Al4AsS3 in I4/mmm, #139 | DFT-HSE06 | density of electronic states g(E) within roughly 0.2 eV on either side of the Fermi level 0.297 states/eV per atom
CoAlRuCu in I4/mmm, #139 | DFT-PBEsol | ν_VRH 0.342
Co3Ir3Ni2Si4 in I-42m | DFT-r2SCAN | volume 13.1 Å³/atom
CdTe in P42/mnm | DFT-HSE06 | calculated bandgap 1.64 eV; vs measured: CdTe (F-43m): band gap 1.45 eV (bulk)